DFT results

Q: What does DFT (LDA) give for TiAs2S6 (R3) (remark: without LO-TO splitting)?
A: The top zone-centre optical mode is 396 cm⁻¹.